Simulation summary

Formula & Space group & Method & Electron effective mass m* [m0] & measured \\
\hline
lithiophilite (LiMnPO4) & - & r2SCAN+U & 0.55 & - \\
RbLiIrCl6 & #149 & r2SCAN+rVV10 & 13.00 & - \\
BiIn2TaO8 & #65 & r2SCAN & 0.32 & - \\
GdY3V4O16 & #21 & r2SCAN & 1.20 & - \\
C12H14N2O8S2 & #14 & r2SCAN+rVV10 & 5.40 & - \\
Ba2NpO3N & Immm & r2SCAN & 5.90 & - \\
Yb2Ti(BO3)2 & #12 & r2SCAN+U & 1.10 & - \\
Ba2Ca2P2O & #139 & r2SCAN+rVV10 & 0.28 & - \\
TlReO2F4 & P-421m & r2SCAN+rVV10 & 14.00 & - \\
PdF4 & #13 & r2SCAN+rVV10 & 4.50 & - \\
RbK3In2Br6 & #12 & r2SCAN+rVV10 & 0.62 & - \\
KAc(SeO3)2 & #148 & r2SCAN & 1.90 & - \\
Ba3B2S6 & #12 & r2SCAN+rVV10 & 0.94 & - \\
NdSmBr5 & #11 & r2SCAN+rVV10 & 1.90 & - \\
SrSnF6 & #149 & r2SCAN & 0.71 & - \\
CaLaCuTeS2 & #63 & r2SCAN+rVV10 & 0.83 & - \\
SrSnIrO6 & P-31c & r2SCAN & 2.10 & - \\
(P3N5H5Cl4)(P2O2NCl4) & #2 & r2SCAN+rVV10 & 5.90 & - \\
Eu2Mg3H10 & #12 & r2SCAN & 0.69 & - \\
K2ThSe3 & #12 & r2SCAN+rVV10 & 0.92 & - \\
BaBi2Se4 & #63 & r2SCAN+rVV10 & 0.23 & - \\
NbO2 & #14 & r2SCAN & 0.63 & NbO2 (I41/a): electron mass 13 m_e \\
Tl2CdSiS4 & I-42m & r2SCAN+rVV10 & 0.41 & - \\
AgGe2AsSe6 & #15 & r2SCAN+rVV10 & 0.74 & - \\
RbBeH3 & P21/c & r2SCAN & 0.88 & - \\
CsSnBr3 & #127 & r2SCAN+rVV10 & 0.18 & - \\
Y3ScC2S2 & #156 & r2SCAN & 0.30 & - \\
C26H29NO6 & #1 & r2SCAN+rVV10 & 19.00 & - \\
SrCdB2O5 & #15 & r2SCAN & 0.50 & - \\
VCl3 & #2 & r2SCAN+U+rVV10 & 13.00 & - \\
Cu2B2SeS3 & #5 & r2SCAN & 0.45 & - \\
NaCa2InF8 & #47 & r2SCAN & 0.77 & - \\